| crystal | symmetry | case | theory | remark | A_iso(¹⁷⁷Hf) [MHz] | dipolar ¹⁷⁷Hf hyperfine coupling constant T (A∥ = a_iso + 2T) [MHz] |
|---|---|---|---|---|---|---|
| monoclinic HfO2 | P21/c | B on Hf's site, charge +1, spin 1, about C1 symmetry, nucleus: Hf with 7 O at 2.03 to 2.25 Å, 6.3 Å from the atom with the most spin | PBEsol on HSE06 geometries | a lower, rearranged state exists; the isotropic part lacks core polarization | 12.8 | 2.92 |
| HfZrO4 | Pc | C on O's site next to interstitial H, polar orthorhombic phase, Hf and Zr in alternate (001) planes, charge 0, spin 1/2, on the O site with 2 Hf and 1 Zr at a mean 2.11 Å, about C1 symmetry, nucleus: Hf with 6 O at 2.05 to 2.23 Å, 1 C at 2.29 Å and 1 H at 2.48 Å, 2.29 Å from the atom with the most spin | DD-PBE0 on HSE06 geometries | this charge is never the stable one; the isotropic part lacks core polarization | 103 | 13.5 |